First-principles data

Al1 Ga1 Ge1 La1 Mn2 [No. 99] / HSE06 hybrid DFT (remark: doubtful: it relaxed to a cell whose proportions differ from the given one's by over 8%) / density of states within about 0.2 eV of the Fermi energy: 0.202 states/eV per atom / spin polarization near the Fermi level: 28.11 % / C11: 107.3 GPa / C12: 14.93 GPa / C13: 48.19 GPa / C33: 115.5 GPa
Fe1 Mn2 Sn1 [No. 216] / r2SCAN meta-GGA / density of states within about 0.2 eV of the Fermi energy: 1.096 states/eV per atom / average Fermi velocity: 2.579 10⁵ m/s / spin polarization near the Fermi level: -63.09 % / largest on-site spin moment: 3.655 μB
Ca1 Ga1 Sr1 [No. 129] / HSE06 hybrid DFT / density of states within about 0.2 eV of the Fermi energy: 0.690 states/eV per atom
C1 Ge2 [No. 119], same cell size and shape as Si₂C / WC / density of states within about 0.2 eV of the Fermi energy: 0.105 states/eV per atom
Li2 Zn3 [No. 164] / DFT (PBEsol) / density of states within about 0.2 eV of the Fermi energy: 0.381 states/eV per atom
Ru5PdSi4 [P4/mmm] / DFT (PBEsol) / density of states within about 0.2 eV of the Fermi energy: 0.669 states/eV per atom / Voigt–Reuss–Hill shear modulus: 113.9 GPa / Hill-averaged Young's modulus: 298.9 GPa / C11: 463.1 GPa / C12: 170.3 GPa / C13: 172.1 GPa
P1 S2 Y3 [No. 71] / DFT (PBEsol) / density of states within about 0.2 eV of the Fermi energy: 0.355 states/eV per atom / Voigt–Reuss–Hill shear modulus: 59.82 GPa / Hill-averaged Young's modulus: 149.3 GPa / VRH Poisson's ratio: 0.248 / longitudinal acoustic velocity (polycrystalline average): 6.105 km/s / transverse elastic wave velocity in the polycrystal: 3.535 km/s
Pd1 Sr1 Zn2 [No. 160] / r2SCAN meta-GGA / density of states within about 0.2 eV of the Fermi energy: 0.448 states/eV per atom / average Fermi velocity: 6.951 10⁵ m/s / directionally averaged bare plasma frequency: 5.701 eV / unscreened plasma energy in the basal plane: 6.558 eV / orientation-averaged ρλ product: 12.62 10⁻¹⁶ Ω m² / ρλ figure of merit for basal-plane transport: 10.06 10⁻¹⁶ Ω m²